Calculated properties

## Cd2BiSbO6 (space group R-3)
PET-OMat-S (machine-learned potential) results
minimum optical phonon frequency ω_min at the Γ point (imaginary modes negative): 80.93 1/cm

## Ag2Al5Ta (space group I4/mmm, tetragonal)
EAM (force field) results
minimum optical phonon frequency ω_min at the Γ point (imaginary modes negative): 62.77 1/cm

## Sr2ZrRuO6 (space group Fm-3m)
MACE-MPA-0 (machine-learned potential) results
minimum optical phonon frequency ω_min at the Γ point (imaginary modes negative): -129.8 1/cm

## MgPtRuTa (space group F-43m, cubic)
GGA-PBEsol results
minimum optical phonon frequency ω_min at the Γ point (imaginary modes negative): 131.6 1/cm

## B4Cr2InTa (space group Pmmm, orthorhombic)
PET-OMat-S (machine-learned potential) results
minimum optical phonon frequency ω_min at the Γ point (imaginary modes negative): 76.80 1/cm

## TiAg2Al (space group P4/mmm)
MACE-MPA-0 (machine-learned potential) results
minimum optical phonon frequency ω_min at the Γ point (imaginary modes negative): 84.16 1/cm

## Mg3InTe4 (space group Cmmm)
PET-OMat-S (machine-learned potential) results
minimum optical phonon frequency ω_min at the Γ point (imaginary modes negative): 36.22 1/cm

## FeIr2V (space group Pmmm, orthorhombic)
SevenNet-0 (machine-learned potential) results
minimum optical phonon frequency ω_min at the Γ point (imaginary modes negative): 68.35 1/cm

## AlAs2B4Sb3 (space group R3m, rhombohedral)
PET-MAD-S 1.6 (machine-learned potential) results
minimum optical phonon frequency ω_min at the Γ point (imaginary modes negative): 52.12 1/cm

## Li2ScSe4Y (space group P2/m, monoclinic)
SevenNet-0 (machine-learned potential) results
minimum optical phonon frequency ω_min at the Γ point (imaginary modes negative): 66.19 1/cm

## Cs2H6MnNa (space group P-3m1, trigonal)
GGA-PBEsol results
minimum optical phonon frequency ω_min at the Γ point (imaginary modes negative): 47.00 1/cm

## Ba2BrKO6 (space group Fm-3m, cubic)
MACE-MPA-0 (machine-learned potential) results
minimum optical phonon frequency ω_min at the Γ point (imaginary modes negative): 28.87 1/cm